compound & space group & case & functional & remark & result \\
\hline
Be1 S1 Se2 Zn2 & Imm2 & (100) face, 5.7 Å thick & DFT-HSE06 & - & ionization potential 6.35 eV \\
ordered In$_{0.6}$Ga$_{0.4}$As$_{0.4}$Sb$_{0.6}$ & I$\bar{4}$m2 & (100) face, 6.6 Å thick & DFT-PBEsol & - & surface energy 0.53 J/m2 \\
As1 Cd1 Cs1 & P4/nmm & - & DFT-PBEsol & - & lattice constant a 4.608 Å; lattice constant c 8.658 Å; density 5.785 g/cm³; mean distance to the nearest neighbour 3.052 Å; mean distance from Cd to its 4 nearest neighbours 2.798 Å \\
La2S3 & C2/m & (010) surface, 18.9 Å film & DFT-HSE06 & - & surface energy 0.40 J/m2 \\
β-gadolinium molybdate & P$\bar{4}$2$_{1}$m & tantalum incorporated on the molybdenum sublattice (site 1 of 2), substituted fraction x = 1/6 & SCAN+rVV10 & - & net spin moment of the cell 27 μB; largest spin moment on one atom 6.825 μB \\
Sc3Ir2CoSn3 & P-62m & Nb substituting for Sc, 1 in 9 & DFT-r2SCAN & - & lattice constant a 7.532 Å; lattice constant c 3.277 Å; mean distance from the doped site to its 13 nearest neighbours 2.993 Å; change in volume per atom -0.805 % \\
N2 S1 Zr2 & P$\bar{3}$m1 & (11$\bar{2}$0) face, 3.6 Å thick & DFT (LDA) & - & ionization potential 5.00 eV \\
S5 Se1 Zn6 & C2 & (100) face, 17.2 Å thick & HSE12 & doubtful: it includes the strain energy of another functional's geometry & surface energy 0.49 J/m2 \\